Computed values

Y3PtGa5 in P-62m, #189 by DFT-r2SCAN -> DOS(E_F) 0.23 per eV per atom
C18H18Cl2N2O2 in P-1 by r2SCAN+rVV10 -> elastic stiffness constant C44 5.0 GPa, elastic stiffness constant C55 6.0 GPa, elastic stiffness constant C66 6.9 GPa, elastic stiffness constant C14 0.8 GPa, elastic stiffness constant C15 0.7 GPa, elastic stiffness constant C16 0.4 GPa
LaRhPb in P-62m by DFT-r2SCAN -> average Bader volume of La 22.2 Å3, average Bader volume of Rh 23.8 Å3, average Bader volume of Pb 26.0 Å3
Au2SiTe3 in Imm2, #44 by r2SCAN+rVV10 -> DOS at the Fermi level (SOC included) 0.19 per eV per atom
LaThTaN4 in I4mm, #107 by DFT-r2SCAN -> calculated smallest direct gap including spin–orbit coupling (SOC) 0.48 eV
ScZrTiAl in P4/nmm by DFT-r2SCAN -> R(450 nm) 53 %, R(550 nm) 62 %, R(633 nm) 59 %, R(650 nm) 58 %
FrHS2O6F2 in C2/c by DFT-r2SCAN -> mean Bader charge on francium atoms 0.97 e, mean Bader charge on hydrogen atoms 0.68 e, mean Bader charge on sulfur atoms 4.05 e, mean Bader charge on oxygen atoms -1.38 e, mean Bader charge on fluorine atoms -0.73 e
RbBa2LaTe4 in P2/m, #10 by r2SCAN+rVV10 -> electron effective mass for density of states calculations 0.70 m_0, effective density of states for electrons at T = 300 K 1.5e+19 cm^-3, E_CB2 − E_CB1 1.03 eV, hole effective mass 0.83 m_0, m_h* (DOS) 0.92 m_0, effective DOS N_v (T = 300 K) 2.2e+19 cm^-3
LaCu4GeP2 in P4/nmm by DFT-r2SCAN -> NN P–P separation 2.33 angstrom, nearest-neighbour bond length d(Cu–P) 2.40 angstrom, nearest-neighbour bond length d(Cu–Ge) 2.45 angstrom, nearest-neighbour bond length d(La–P) 3.08 angstrom
LiSbTeO6 in P-31c, #163 by r2SCAN shifted to the HSE06 gap -> photon energy at which the direct absorption coefficient reaches 1 μm⁻¹ 4.71 eV, calculated optical absorption onset relative to E_g 0.38 eV, photon energy at which the direct absorption coefficient reaches 10 μm⁻¹ 5.63 eV, α at 589 nm (direct transitions only) 0.00 per μm, theoretical maximum power conversion efficiency of a 0.5 μm thick solar cell from direct absorption 0.0 %
Ti5WC5 in C2/m, #12 by DFT-r2SCAN -> bulk modulus B 249 GPa
Ca2Pt3Ge in R-3m, #166 by DFT-r2SCAN -> R(450 nm) 59 %, R(550 nm) 62 %, R(633 nm) 65 %, R(650 nm) 65 %